First-principles data

## KTlAgTaSe4 in I222
DFT-HSE06 results
volume: 28 Å³ per atom

## Cs2K2Mg4SbP3 in I4mm, tetragonal
PET-OMat-S (machine-learned potential) results
volume: 30 Å³ per atom

## intermetallic Ag5Al in P4/mmm, tetragonal, P = 3 GPa
MS-B86bl results
volume: 16 Å³ per atom

## In2GaP2As in I-4m2, tetragonal, +1.5% (001) biaxial strain
DFT-PBEsol results
volume: 25 Å³ per atom

## intermetallic NbPtAl2 in P4/mmm, tetragonal, ε_[001] = +1.5%, uniaxial
HISS results
volume: 15 Å³ per atom

## AlSiS3 in P-31m, trigonal
r²SCAN+D4 results
volume: 20 Å³ per atom

## intermetallic Au3AgZn4 in R-3m, rhombohedral, P = 5 GPa
r²SCAN+SOC results
volume: 15 Å³ per atom

## intermetallic TiRhCu in C2/c, monoclinic, +1.5% (010) biaxial strain
DFT-PBEsol results
volume: 14 Å³ per atom